According to DD-r²SCANH, C2H4N2S2 (P21/c) has a computed Eg (direct) of 4.164 eV.

According to rev-vdW-DF2, Pt2SnSe6 (C2/m) (+0.5% uniaxial strain parallel to [010]) (remark: doubtful: the gap is so narrow that the bands may be inverted) has a hole effective mass mh* harmonically averaged over directions of 0.341 m₀.

At the r²SCAN+SOC level, baddeleyite-type TaNO (pressure: 20 GPa) (remark: doubtful) shows a hole effective mass mh* harmonically averaged over directions of 1.290 m₀.

At the DFT-r2SCAN level, WHf3N6 (Cmc2_1) shows a density of 11.00 g/cm3, an average nearest-neighbour interatomic distance of 1.972 Å, a lattice parameter a of 8.508 Å, a b-axis lattice constant of 10.81 Å, a c-axis lattice parameter of 5.274 Å and a mean distance between the hafnium site and the 7 closest atoms of 2.276 Å.

According to BEEF-vdW, Ti2Se3 (R-3m) (-1% uniaxial strain parallel to [11-20]) has an average DOS within approximately ±0.2 eV of the Fermi level of 1.079 states/eV per atom, an energy difference ΔE with respect to the unstrained lattice of 0.735 meV per atom and a uniaxial stress σ (positive in tension) of -0.806 GPa.

At the DFT-r2SCAN level, K2CAs2 (I4/mmm) shows an effective mass of electrons of 0.98 m₀.

According to r²SCAN+D3(BJ), Nb2Sn2PtS10 (P-3m1) (pressure: 2 GPa) has a lattice parameter a of 3.505 Å, a c-axis lattice parameter of 27.85 Å, a density of 5.262 g/cm3, an average nearest-neighbour interatomic distance of 2.481 Å, a shortest Sn–neighbor distance in the first coordination shell of 2.523 Å and a longest Sn–neighbour distance in the first coordination sphere of 2.523 Å.

At the DFT-PBEsol level, PtCe (R-3m) shows an average DOS within approximately ±0.2 eV of the Fermi level of 1.503 states/eV per atom, a ⟨vF⟩ of 3.632 10⁵ m/s and an energy relative to the Cmcm phase of 571.0 meV per atom.

At the v2-sregTM level, NdGeSi (Cmcm) shows an average DOS within approximately ±0.2 eV of the Fermi level of 0.710 states/eV per atom, a spin polarization near the Fermi level of -2.78 % and a maximum site-projected spin moment of 2.862 Bohr magnetons.

At the r²SCAN+D3(BJ) level, C14H24Sn2 (C2/m) shows a V/N of 10.6 Å³/atom.

According to DFT-r2SCAN, SnCoSc2Ge (C2/m) has a formation energy per atom of -0.63 eV/atom.

According to DD-r²SCANH, Rb2TeO2F4 (I4/m) (-0.75% uniaxial strain parallel to [100]) has an onset of the high-absorption region (α ≥ 10/μm) of 9.602 eV, a R at 589 nm of 2.838 %, a real part of the complex refractive index at 589 nm of 1.405, an optical constant k at λ = 589 nm of 0.000, a real part of the complex refractive index at 193 nm of 1.461 and an optical constant k at λ = 193 nm of 0.000.